Calculated properties

When Ga5PSb4 in I-4 is calculated with r²SCAN, the unit-cell parameter a is 9.465 Å and the unit-cell edge length c is 5.992 Å.
We ran r²SCAN on TiPt9Cu2 in P4/mmm and found that its unit-cell parameter a is 3.889 Å and its unit-cell edge length c is 11.61 Å.